Crystal; Case; Theory; Remark; Result
an O vacancy with added S near the interface of amorphous Al2O3 on amorphous InGaZnO4; 0.2 Å into the amorphous InGaZnO4 from interface 1; DFT-r2SCAN; "one site in one model; a lower structure may be missing; includes a wider rearrangement of the stack; not checked against measurements"; "passivation reaction energy (negative if exothermic) exchanging atoms with orthorhombic S8 (Fermi level at mid-gap of amorphous InGaZnO4) -0.48 eV; passivation reaction energy (negative if exothermic) from H2S, releasing H2 (Fermi level at mid-gap of amorphous InGaZnO4) -0.20 eV"
near-interfacial V_O defect with one S atom added, a-HfO₂ on a-InGaZn₄O₇; depth in a-HfO₂ = 0.2 Å, relative to interface 1; HISS; "one site in one model; the defect moves or rebonds away from this site; a lower structure may be missing; includes a wider rearrangement of the stack; not checked against measurements"; "passivation reaction energy (negative if exothermic) exchanging atoms with orthorhombic S8 (Fermi level at mid-gap of amorphous InGaZn4O7) -0.74 eV; passivation reaction energy (negative if exothermic) from H2S, releasing H2 (Fermi level at mid-gap of amorphous InGaZn4O7) -0.25 eV"
near-interfacial V_O defect with one S atom added, a-SiO₂ on a-InGaZnO₄; depth in a-InGaZnO₄ = 1.2 Å, relative to interface 2; DFT-r2SCAN; "one site in one model; includes a wider rearrangement of the stack; a lower structure may be missing; not checked against measurements"; "passivation reaction energy (negative if exothermic) exchanging atoms with orthorhombic S8 (Fermi level at mid-gap of amorphous InGaZnO4) -0.95 eV; passivation reaction energy (negative if exothermic) from H2S, releasing H2 (Fermi level at mid-gap of amorphous InGaZnO4) -0.67 eV"
Si dangling bond (backed by three N) with added S near the interface of SiO2 on Si3N4; depth in a-Si₃N₄ = 2.0 Å, relative to interface 1; DFT-HSE06; "one site in one model; the site was built around H, so may be tight; a lower structure may be missing; not checked against measurements"; "passivation reaction energy (negative if exothermic) exchanging atoms with orthorhombic S8 (Fermi level at mid-gap of amorphous Si3N4) -1.59 eV; passivation reaction energy (negative if exothermic) from H2S, releasing H2 (Fermi level at mid-gap of amorphous Si3N4) -1.16 eV"
near-interfacial V_O defect with one S atom added, a-HfO₂ on a-In₂O₃; depth in a-In₂O₃ = 0.6 Å, relative to interface 1; DFT-r2SCAN; "one site in one model; a lower structure may be missing; the passivant doesn't stay bonded at the defect; not checked against measurements"; "passivation reaction energy (negative if exothermic) exchanging atoms with orthorhombic S8 (Fermi level at mid-gap of amorphous In2O3) -0.19 eV; passivation reaction energy (negative if exothermic) from H2S, releasing H2 (Fermi level at mid-gap of amorphous In2O3) 0.09 eV"
near-interfacial V_O defect with one S atom added, a-HfO₂ on a-In₃GaZn₂O₈; depth in a-HfO₂ = 0.1 Å, relative to interface 1; DFT-HSE06; "one site in one model; a lower structure may be missing; includes a wider rearrangement of the stack; not checked against measurements"; "passivation reaction energy (negative if exothermic) exchanging atoms with orthorhombic S8 (Fermi level at mid-gap of amorphous In3GaZn2O8) 0.92 eV; passivation reaction energy (negative if exothermic) from H2S, releasing H2 (Fermi level at mid-gap of amorphous In3GaZn2O8) 1.34 eV"